With PET-MAD-S 1.6 (machine-learned potential), we obtain for Fr2RbBiH2F4 in I4/mmm, No. 139 a formation energy of -1.9 eV/atom.

Calculations on AgInSb in Fmmm with hybrid DFT (HSE06) (remark: doubtful: it includes the strain energy of another functional's geometry) yield a formation energy of 0.1 eV/atom.

With vdW-DF-C09, we obtain for CdHg3Zn2Se6 in P1, No. 1 (remark: doubtful: it includes the strain energy of another functional's geometry) a formation energy of -0.4 eV/atom.

With DFT-PBEsol, we obtain for MgGeSe3 in R-3, No. 148 a formation energy of -0.5 eV/atom.